crystal, symmetry, system, theory, remark, result
U2Ni9Al, Immm, interstitial He, PBEsol, -, binding energy of an extra helium atom to the host lattice -2.00 eV; relaxation volume Ω_rel of an interstitial helium atom 4.8 Å^3; change in total magnetization of the cell upon insertion of one He atom 0.00 Bohr magnetons
ZrNbFe3Rh, No. 160, -, r²SCAN, -, net magnetic moment μ 0.0 Bohr magnetons per atom
monoclinic europium(III) molybdate, -, -, r²SCAN+U, -, heat of formation -2.4 eV per atom
Ni6TeO8, No. 225, -, r²SCAN+U, -, bulk modulus B0 158 GPa
Mo2TcGe3Si3, No. 67, -, r²SCAN, -, bulk modulus B0 184 GPa
YTh2GeSi4 (010) surface, No. 63, -, RPBE, "on (010), next to Ge and Y, at a higher saddle than the lowest, with the bond at 1.90 Å", ETS for N2 dissociation in RPBE 1.65 eV
BaMg16Zn15Te32, No. 5, -, HSEsol, -, mean atomic volume 31 Å3/atom
Hf2TaV3O14, No. 148, -, r²SCAN+U, -, mean atomic volume 18 Å3/atom
TaW2Co2NiB3, No. 62, -, r²SCAN, -, net magnetic moment μ 0.0 Bohr magnetons per atom
HfB2O5, No. 15, -, r²SCAN, -, modulus of rigidity (G) 64 GPa; modulus of elasticity 159 GPa
CaMgSn, Pnma, interstitial H, r²SCAN, -, binding energy of an extra hydrogen atom to the host lattice -0.28 eV; relaxation volume Ω_rel of an interstitial hydrogen atom 2.9 Å^3; change in total magnetization of the cell upon insertion of one H atom 0.00 Bohr magnetons
Ta3S2, No. 139, -, r²SCAN+rVV10, -, density ρ 11.64 g/cm³; E_compound − E_competing phases 140 meV/atom; E_coh per atom 6.98 eV per atom; density of states at the Fermi level 0.36 per eV per atom